{"formula": "zinc-blende ZnS", "sg": "F-43m, no. 216", "case": "sulfur vacancy neighboring a hydrogen interstitial defect, q = +1, C2v", "xc": "PBEsol at r²SCAN's lattice", "H–Zn separation averaged over 2 neighbours of the defect's hydrogen atom (64-site supercell, single-k-point sampling) [Å]": 1.789}